TiTaSi₄ in Amm2, (010) surface, 3.5 Å thick by PBEsol -> surface energy 2.23 J/m^2
stishovite (SiO₂) in P4₂/mnm, (100) surface, 16.9 Å thick by MACE-MPA-0 (machine-learned potential) -> surface energy 0.96 J/m^2 [experimental value: SiO2 (amorphous): mean surface energy 0.27 J/m² (surface enthalpy)]
rock-salt SrSe in Fm-3m, (110) surface, 6.6 Å film by LDA (remark: doubtful: it includes the strain energy of another functional's geometry) -> surface energy 0.93 J/m^2
In₂GaAsSb₂ in Imm2, (010) surface, 13.5 Å thick by r²SCAN (remark: doubtful: it includes the strain energy of another functional's geometry) -> surface energy 0.48 J/m^2